First-principles data

Pt3PdRu2 (space group No. 123)
functional: r²SCAN
site moments (Ru): 0.55 μB
site moments (Pd): 0.11 μB

PaCrSe4 (space group No. 15)
functional: HSE06
calculated least direct gap: 1.07 eV
calculated band gap with spin-orbit coupling: 0.97 eV